1. monoclinic Eu3Ga2P4 [#15]: r2SCAN total solar absorptance of an opaque surface 68 %, daylight transmittance of a 10 nm film 52 %, bandwidth of hyperbolic dispersion 0.00 eV, mean interband ε″ (800–2500 nm) 8.0
2. triclinic Au2SeBr3 [#2]: r²SCAN+rVV10 shifted to the HSE06 gap theoretical E_onset − Eg 0.10 eV, energy at which direct absorption first reaches 10 per micrometre 0.98 eV, direct optical absorption coefficient α at λ = 589 nm 30 per μm, η_max of an ideal 0.5 μm thick solar cell (direct transitions only) 23.3 %
3. C11H12Cl3N2O2PS [P-1]: HSE06 theoretical minimum direct energy gap 4.29 eV, bandgap calculated with spin–orbit coupling (SOC) 4.26 eV
4. LiUVO6 [P-1]: r2SCAN occupation n_2p per O atom 4.6, centre of gravity of the occupied O 2p states with respect to the top of the valence band -2.22 eV
5. hexagonal Zr6RhGa2 [#189]: r2SCAN elastic tensor component C11 188 GPa, elastic tensor component C12 79.8 GPa, elastic tensor component C13 80.3 GPa, elastic tensor component C33 175 GPa, elastic tensor component C44 57.6 GPa
6. hexagonal Ba3(BO3)(PO4) [#186]: r2SCAN occupation n_2p per O atom 5.2, centre of gravity of the occupied O 2p states with respect to the top of the valence band -2.63 eV
7. MgTi2Pt2 [P4/mbm]: r2SCAN L* 80, colour parameter a* -3, CIELAB yellow-blue coordinate b* 7, C* 7
8. monoclinic Ag4ScF7 [#12]: HSE06 theoretical bandgap energy 2.66 eV